Computed values

compound & symmetry & case & functional & net magnetic moment μ [μ_B/atom] \\
\hline
MoFe2AuN & P4/mmm, No. 123 & - & PBEsol+SOC & 0.97 \\
Co$_{2}$Ga$_{2}$Se$_{5}$ & P-3m1 & at 3 GPa & LDA & 0.12 \\
LaCrCl$_{2}$F$_{4}$ & I4/mmm & (001) biaxial strain, ε = -1% & LDA & 0.38 \\
Li$_{5}$IrO$_{4}$ & C2/m & - & TPSS & 0.20 \\
LaCoGe & P4/nmm & AFM, alternating (100) planes & vdW-DF-cx & 0.00 \\
Mn$_{3}$CoGa$_{4}$ & P4/mmm & +2% biaxial strain in (110), no Poisson relaxation & PBEsol & 0.91 \\
CoNi$_{7}$ & Fm-3m & - & TASK & 0.90 \\
CoPt$_{2}$Ni$_{8}$ & C2/m & (010) biaxial strain, ε = +1% & r²SCAN & 0.77 \\
Sc$_{2}$Mn$_{4}$SiGeC$_{2}$ & Amm2 & - & r2SCAN+rVV10 & 0.69 \\
SrCr$_{2}$O$_{5}$ & P2$_{1}$/m & - & r²SCAN & 0.00 \\
MnCo4Al5 & P4/mmm & - & PBEsol+SOC & 0.18 \\
HfMoSn2Se8 & C2/m & -0.75% biaxial strain in the (010) plane & HSE06 & 0.16 \\
Mn$_{2}$N & Pbcn & moments aligned ferromagnetically & HSE06 & 1.78 \\
Ba$_{2}$RuFeSe$_{6}$ & Fm-3m & - & WC & 0.49 \\
TaFeNi$_{2}$ & P4/mmm & - & LDA & 0.17 \\
Fe$_{2}$RuNi$_{2}$Cu & C2 & ↑↑ spin arrangement & vdW-DF2 & 1.00 \\